Calculated properties

Within r2SCAN+rVV10, the reaction MoO2Cl2 → MoO2Cl* + Cl* at a full inhibitor layer of HCOOH (bound by HCOOH → CHO2* + ½ H2; 7.2 per nm²), less one molecule per cell, on clean Mo(110) surface (A = 1.54 nm² per cell) is found to have a shorter of the two Mo-Cl distances involved in the reaction at the transition state of 2.44 angstrom and a max of the two reacting Mo-Cl distances at the TS of 2.63 angstrom. The reaction MoO2Cl2 → MoO2Cl* + Cl* at a full inhibitor layer of acetylacetone (enol) (bound by Hacac → C5H7O2* + ½ H2; 3.4 per nm²) on bare TiN(100) surface (A = 1.78 nm² per cell) was studied in r2SCAN+rVV10, where its reacting Mo-Cl distance at the transition state equals 3.45 angstrom and its reacting Cl-Ti distance at the transition state equals 2.35 angstrom. Within r2SCAN+rVV10, the reaction MoCl5 → MoCl4* + Cl* at a full inhibitor layer of 1,2-ethanedithiol (bound by ethanedithiol → C2H4* + 2 S* + H2; 2.0 per nm²), less one molecule per cell, on clean W(110) surface (A = 1.48 nm² per cell) (remark: the inhibitors move aside, over an unknown barrier) is found to have a reacting Mo-Cl distance at the transition state of 2.75 angstrom, a reacting Mo-W distance at the transition state of 2.78 angstrom and a reacting Cl-W distance at the transition state of 2.50 angstrom. Within r2SCAN+rVV10, the reaction MoCl5 → MoCl4* + Cl* at a full inhibitor layer of acetic acid (bound by AcOH → C2H3O2* + ½ H2; 6.7 per nm²) on clean Cu(111) surface (A = 1.48 nm² per cell) (remark: the inhibitors move aside, over an unknown barrier) is found to have a reacting Mo-Cl distance at the transition state of 2.64 angstrom and a reacting Cl-Cu distance at the transition state of 2.83 angstrom.